First-principles data

| crystal | symmetry | case | theory | remark | result |
|---|---|---|---|---|---|
| 2H-AlN | - | chromium incorporated on the aluminum sublattice | r2SCAN | - | QTAIM charge of the Cr atom with the defect in the +3 charge state 1.92 e; QTAIM charge of the Cr atom with the defect in the +2 charge state 1.85 e; QTAIM charge of the Cr atom with the defect in the +1 charge state 1.75 e; QTAIM charge of the Cr atom with the defect in the 0 charge state 1.59 e; QTAIM charge of the Cr atom with the defect in the -1 charge state 1.28 e; QTAIM charge of the Cr atom with the defect in the -2 charge state 0.86 e |
| polar orthorhombic HfO₂ | Pca2₁ | chromium at an interstitial site | r2SCAN | this charge state isn't settled | QTAIM charge of the Cr atom with the defect in the +6 charge state 2.20 e |